When KNa2Bi [Fm-3m] is calculated with DFT-LDA, the ΔH_f is -0.46 eV per atom.
We ran r²SCAN on indium(III) telluride [I4₁md] (remark: without LO-TO splitting) and found that its highest phonon wavenumber at q = 0 (without LO–TO splitting) is 201 1/cm.
We ran DFT-LDA on lithium niobate-type magnesium titanate (under uniaxial strain of +2% in the [112̄0] direction, other dimensions fixed) and found that its total energy per atom referenced to zero strain is 4.163 meV/atom and its longitudinal stress in uniaxial tension (+) or compression (−) is 6.605 GPa.
We ran DFT-LDA on La₄Ge₂Br₃Cl [Cm] (remark: doubtful: it includes the strain energy of another functional's geometry) and found that its ΔH_f is -1.69 eV per atom.